DFT results

1. α-quartz SiO2, Li at an interstitial site, defect charge +1, C2 point symmetry: HSE06 at r2SCAN's lattice average distance between the defect Li atom and 4 neighboring O atoms 1.950 Å